DFT results

Calculations on cotunnite-type barium hydride with GGA-PBE yield a calculated smallest direct gap of 3.392 eV.

Calculations on P-gold(I) bromide with r²SCAN+D3(BJ) yield a calculated smallest direct gap of 1.832 eV.